Calculated properties

Formula; Space group; System; Functional; Remark; Result; expt.
NdOs2 Laves phase; -; -; r2SCAN meta-GGA; 4f moments left out; total magnetic moment per atom 0.0 μB per atom; saturation moment per atom = 0.467 μB (MgZn2 type, 0 K)
TaMo2B3O12; I41/amd, #141; -; r2SCAN+U; -; "shear modulus G 148 GPa; Young modulus 375 GPa"; -
Sr2LaNb4SbO8; P21/m, #11; -; r2SCAN meta-GGA; -; incompressibility 130 GPa; -
Y5Ir3; P4/ncc; -; r2SCAN meta-GGA; -; "majority-minus-minority spin polarisation of the current 0.00 %; minimum directional plasma frequency 1.49 eV; largest principal plasma frequency 1.58 eV; ρλ figure of merit 39.7 10⁻¹⁶ Ω m²; ρ_0λ along the optimal transport axis 37.6 10⁻¹⁶ Ω m²; ρ × λ (worst-case axis) 44.6 10⁻¹⁶ Ω m²"; -
TaAu2; Cmcm; (010) surface; r2SCAN+rVV10; -; electron work function 4.8 eV; -
chalcopyrite ZnSnP2; I-42d, #122; -; TASK; -; computed difference between the minimum direct gap and the fundamental gap with the TASK functional 0.00 eV; -
Lu3BiMo2O12; P2/c, #13; (11-2) surface; r2SCAN+U; -; surface energy γ 0.9 J/m2; -
BiSnSe2; P4/mmm, #123; -; G0W0 from r2SCAN; -; "excited-electron lifetime at 2 eV from one-shot GW 5.0 fs; G0W0 electron inelastic mean free path at 2 eV 6.5 nm; G0W0 electron inelastic mean free path at 5 eV 1.8 nm; G0W0 hole lifetime at 2 eV 15.4 fs; hole λ_inel (2 eV, G₀W₀) 10.6 nm"; -
BaLa4Si3O13; P63, #173; temperature: 300; Boltzmann equation in PET-MAD, on a structure that the potential relaxed and DFT didn't; -; "mean phonon thermal conductivity κ_ph at 300 K from the Peierls-Boltzmann equation with a learned interatomic potential 1.32 W m-1 K-1; MLIP-BTE lattice thermal conductivity κ_L in the best-conducting direction at 300 K 1.55 W m-1 K-1; lattice thermal conductivity along the least conductive direction at 300 K (BTE, machine-learned potential) 1.20 W m-1 K-1; ratio of maximum to minimum directional lattice thermal conductivity at 300 K from the Boltzmann transport equation with a machine learning interatomic potential 1.29; average isotopically pure lattice thermal conductivity at 300 K (BTE, machine-learning potential) 1.32 W m-1 K-1; average phonon linewidth-to-frequency ratio at 300 K from the Boltzmann transport equation with a machine-learned interatomic potential 3.18 %"; -
Ga4AlAs5; I-4, #82; -; r2SCAN meta-GGA; -; incompressibility 73 GPa; -
Zn(NO2)F3; P63/m, #176; -; HSE06+D3; -; E_f -1.2 eV/atom; -
GaCrVO4Cl; C2/m, #12; -; r2SCAN+U; -; "largest atomic magnetic moment 2.46 μB; μ_0M_s 0.00 T; lowest energy among non-FM spin configurations, referenced to FM -1 meV per magnetic atom"; -
Pr2O2S; P-3m1; -; r2SCAN+rVV10; -; "density ρ 6.03 g/cm3; energy above the lowest-energy combination of other phases -127 meV per atom"; density = 6.16 g/cm³ (hexagonal)
CdZn2I6; Fdd2, #43; -; HSE06 hybrid DFT; -; computed smallest valence-to-conduction band separation at the same k-point 4.03 eV; -
Hf2ZrB4C; R-3m, #166; spin-orbit: if heavy; the Boltzmann equation for a metal (on r2SCAN's electron-phonon coupling, with PBEsol's spin-orbit correction); -; "ρ_ph(300 K) 7.11 μΩ cm; lowest principal value of ρ_e-ph at 300 K from r2SCAN with any correction for spin-orbit interaction 6.88 μΩ cm; resistivity along the most resistive direction divided by that along the least resistive (r²SCAN, any spin-orbit correction included) 1.11; electron MFP at 300 K (r²SCAN, incl. SOC correction if any) 37.1 nm; r2SCAN Drude scattering time τ of electrons at 300 K, including any SOC correction 38.9 fs; ρ(300 K) for 8 nm × 8 nm wire (r2SCAN, SOC-corrected where applicable) 33.7 μΩ cm"; -
FePtSb6; C2/m; -; r2SCAN meta-GGA; -; E_f -0.2 eV/atom; -
CaSnBi2; I-42d, #122; -; r2SCAN+rVV10; -; mean atomic volume 39 Å3/atom; -
Be2SeS; I-42d, #122; -; r2SCAN+rVV10; -; total magnetic moment per atom 0.0 μB per atom; -
TiNbO4; Pnc2, #30; -; r2SCAN+U; -; "density ρ 5.01 g/cm3; energy above the lowest-energy combination of other phases -10 meV per atom"; -
AgHg2AlSe4; I-42m; -; HSE06+D3; -; "computed smallest valence-to-conduction band separation at the same k-point 1.06 eV; computed band gap in the presence of spin-orbit coupling 0.98 eV; density ρ 6.84 g/cm3; energy above the lowest-energy combination of other phases 6 meV per atom"; -
CuB2P5; I-42m, #121; -; r2SCAN meta-GGA; -; mean atomic volume 14 Å3/atom; -
PbBi3; R-3m, #166; -; r2SCAN+rVV10; -; total magnetic moment per atom 0.0 μB per atom; -
Zr4Zn; I4/mmm; -; r2SCAN meta-GGA; -; mean atomic volume 21 Å3/atom; -
Li3AgAu2Te3; C2/m, #12; -; r2SCAN meta-GGA; -; total magnetic moment per atom 0.0 μB per atom; -
RbCu2SbSe4; P3121, #152; -; r2SCAN meta-GGA; -; incompressibility 38 GPa; -
NbVO5; Cc, #9; -; r2SCAN+U, at 0 K, by one route; -; P_sp 28.8 μC cm⁻²; -
Ga2TiO5; Cmcm, #63; -; HSE06 hybrid DFT; -; E_f -2.4 eV/atom; -
NaFeO2; Pna21; -; PBEsol+U; -; "hydrostatic charge constant (d_h) 1.3 pC/N; minimum principal converse piezoelectric coefficient d with the field along the polar axis -8.9 pC/N; maximum shear piezoelectric coefficient 17.7 pC/N; max. thickness-shear k² 10.7 %"; -
CsTi4Ge4Te4; Cmmm, #65; -; r2SCAN meta-GGA; -; incompressibility 41 GPa; -
Tm3Mg11; Immm; (011) surface; r2SCAN meta-GGA; -; surface energy γ 0.8 J/m2; -
BiB3O6; P21, #4; -; r2SCAN meta-GGA; -; total magnetic moment per atom 0.0 μB per atom; -
FeCo3Ni2; P-62m, #189; -; r2SCAN meta-GGA; -; E_f 0.0 eV/atom; -